stannite Cu2HgSnSe4 (I-42m) by GGA-PBE => formation energy -0.28 eV per atom
Cd5Se2Te3 (I-4m2) by GGA-PBEsol => formation energy -0.44 eV per atom